DFT results

compound, space group, system, method, surface energy σ [J/m2]
ScCuSe2, C2/m, "(001) surface plane, 11.7 Å film", hybrid DFT (HSE06), 0.22